DFT results

compound; system; method; remark; result
amorphous phase of SiO2; reaction Si-O + HCl → Si-Cl + H-O of one molecule with one Si-O bond, one bond selected for low E_TS, r = 1.63 Å, CN(attacked Si) = 4 O, CN(leaving O) = 2 Si, θ(Si–O–Si) = 122°; r2SCAN+rVV10; "barely checked against measurements; a learned potential made the glass; probably about 0.2 eV too low, to judge by coupled cluster on molecules; the highest of 2 saddles"; "TS energy (relative to the isolated molecule and bare glass) 0.72 eV; energy barrier relative to the most stable pre-reaction complex at the bond 1.18 eV"
gas-phase ligand exchange Cu(Me-amd) + BH3 → CuH + BH2N(C(CH3)(NCH3))(CH3); Me-amd: N,N'-dimethylacetamidinate; transition-state theory with Eckart tunneling on PBE0-D3(BJ)//ωB97X-D3(BJ); "not checked against measurements; in ωB97M-V at 300 °C it's limited by collisions, so only an upper bound; overstated, as the saddle lies below the reactants; the pair may be trapped as a complex"; "log₁₀ of the second-order rate constant (cm³ molecule⁻¹ s⁻¹) in the infinite-pressure limit at 100 °C -9.2; log₁₀ of the second-order rate constant (cm³ molecule⁻¹ s⁻¹) in the infinite-pressure limit at 200 °C -9.2; log₁₀ of the second-order rate constant (cm³ molecule⁻¹ s⁻¹) in the infinite-pressure limit at 300 °C -9.1; log₁₀ of the second-order rate constant (cm³ molecule⁻¹ s⁻¹) in the infinite-pressure limit at 400 °C -9.1"